{"compound": "chromium sulfide chloride (CrSCl)", "space_group": "Pmmn, orthorhombic", "method": "r²SCAN+rVV10", "remark": "the magnetic order is undecided", "largest site-resolved magnetic moment [μB]": 2.76, "volume magnetization μ_0M [T]": 0.58, "energy change from FM to the most stable non-FM ordering [meV per magnetic atom]": 0.0}
{"compound": "Hf4N3", "space_group": "R3m, rhombohedral", "method": "r2SCAN", "largest site-resolved magnetic moment [μB]": 0.10, "volume magnetization μ_0M [T]": 0.09, "magnitude of the spin polarisation P at the Fermi energy [%]": 69}
{"compound": "La2Ni2O5", "space_group": "C2/c, monoclinic", "method": "r²SCAN+U", "largest site-resolved magnetic moment [μB]": 1.62, "volume magnetization μ_0M [T]": 0.00, "energy change from FM to the most stable non-FM ordering [meV per magnetic atom]": -25}
{"compound": "VCo", "space_group": "Pm-3m, cubic", "method": "r2SCAN", "largest site-resolved magnetic moment [μB]": 1.56, "volume magnetization μ_0M [T]": 0.95, "magnitude of the spin polarisation P at the Fermi energy [%]": 63, "energy change from FM to the most stable non-FM ordering [meV per magnetic atom]": 76}
{"compound": "V7O13", "space_group": "P1", "method": "r²SCAN+U", "largest site-resolved magnetic moment [μB]": 1.38, "volume magnetization μ_0M [T]": 0.52, "energy change from FM to the most stable non-FM ordering [meV per magnetic atom]": 7}
{"compound": "Mg3IrO6", "space_group": "R-3, rhombohedral", "method": "r2SCAN", "largest site-resolved magnetic moment [μB]": 1.18, "volume magnetization μ_0M [T]": 0.00, "energy change from FM to the most stable non-FM ordering [meV per magnetic atom]": -60}
{"compound": "FeZrSbO6", "space_group": "P42nm, tetragonal", "method": "r²SCAN+U", "largest site-resolved magnetic moment [μB]": 4.06, "volume magnetization μ_0M [T]": 0.00, "energy change from FM to the most stable non-FM ordering [meV per magnetic atom]": -9}
{"compound": "NaMn3Se6", "space_group": "P-3m1, trigonal", "method": "r²SCAN+rVV10", "largest site-resolved magnetic moment [μB]": 3.64, "volume magnetization μ_0M [T]": 0.56, "magnitude of the spin polarisation P at the Fermi energy [%]": 95, "energy change from FM to the most stable non-FM ordering [meV per magnetic atom]": 6}
{"compound": "InIrO4", "space_group": "P21/c, monoclinic", "method": "r2SCAN", "largest site-resolved magnetic moment [μB]": 0.58, "volume magnetization μ_0M [T]": 0.00, "magnitude of the spin polarisation P at the Fermi energy [%]": 0.00, "energy change from FM to the most stable non-FM ordering [meV per magnetic atom]": -66}
{"compound": "Sr2CuO2Se", "space_group": "P4/mmm, tetragonal", "method": "r2SCAN", "largest site-resolved magnetic moment [μB]": 0.49, "volume magnetization μ_0M [T]": 0.00, "energy change from FM to the most stable non-FM ordering [meV per magnetic atom]": -67}
{"compound": "MnPt3Cu4", "space_group": "Immm, orthorhombic", "method": "r2SCAN", "remark": "the magnetic order is undecided", "largest site-resolved magnetic moment [μB]": 4.02, "volume magnetization μ_0M [T]": 0.00, "magnitude of the spin polarisation P at the Fermi energy [%]": 0.00, "energy change from FM to the most stable non-FM ordering [meV per magnetic atom]": -2}
{"compound": "Magnéli phase V6O11", "method": "r²SCAN+U", "largest site-resolved magnetic moment [μB]": 1.40, "volume magnetization μ_0M [T]": 0.54, "energy change from FM to the most stable non-FM ordering [meV per magnetic atom]": 5}
{"compound": "GdCuO2", "space_group": "R-3m, rhombohedral", "method": "r2SCAN", "largest site-resolved magnetic moment [μB]": 6.86, "volume magnetization μ_0M [T]": 0.00, "energy change from FM to the most stable non-FM ordering [meV per magnetic atom]": -4}
{"compound": "BaRh2Cu", "space_group": "R3m, rhombohedral", "method": "r2SCAN", "remark": "the magnetic order is undecided", "largest site-resolved magnetic moment [μB]": 0.50, "volume magnetization μ_0M [T]": 0.00, "magnitude of the spin polarisation P at the Fermi energy [%]": 0.00, "energy change from FM to the most stable non-FM ordering [meV per magnetic atom]": -1}
{"compound": "Co2SiO4", "space_group": "Imma", "method": "r²SCAN+U", "largest site-resolved magnetic moment [μB]": 2.62, "volume magnetization μ_0M [T]": 0.00, "energy change from FM to the most stable non-FM ordering [meV per magnetic atom]": -11, "experiment": "Co2SiO4 (olivine, Pnma): ordered moment 3.37 μB (single crystal, for Co, 2.5 K, Co2 site (x,1/4,z), total moment, single-crystal neutron diffraction)"}
{"compound": "La2CoH6", "space_group": "Fm-3m, cubic", "method": "r2SCAN", "largest site-resolved magnetic moment [μB]": 1.26, "volume magnetization μ_0M [T]": 0.00, "magnitude of the spin polarisation P at the Fermi energy [%]": 0.00, "energy change from FM to the most stable non-FM ordering [meV per magnetic atom]": -37}